HfGa5ZnN7 (Cm, monoclinic), (010)-oriented surface by RPBE → ΔE_ads of undissociated CH4 at the RPBE level -0.18 eV
ZrCa6O8 (Fm-3m, cubic), (211)-oriented surface by RPBE → ΔE_ads of undissociated CH4 at the RPBE level -0.13 eV